First-principles data

The (110) surface of Fe3CoNi (P4mm) (5.2 Å film) was studied in HISS (remark: doubtful: it includes the strain energy of another functional's geometry), where its γ$_{surf}$ equals 1.33 J/m².